formula & case & method & remark & log10 of the uptake rate ratio of Ru(0001) to HfO2 at 150 °C & log10 of the uptake rate ratio of Ru(0001) to HfO2 at 250 °C \\
\hline
clean Ru(0001) compared with amorphous HfO2 with an OH density of 6.7 nm⁻² & initial uptake of HfI4 after the inhibitor (dimethylamino)trimethylsilane (100 Pa; a layer with a one-molecule gap in each cell wherever it stays), precursor partial pressure 10 Pa & transition-state theory on optB88-vdW//r2SCAN+rVV10 (no better than guessing on published processes) & r2SCAN+rVV10 missed its lab check on sticking probabilities; first steps on ideal surfaces, not a film's selectivity; one patch of a glass that a learned potential made; this approach missed its lab check on selectivity; uptake on HfO2 is rough; uptake on Ru(0001) may be too high & 0.1 & 0.8 \\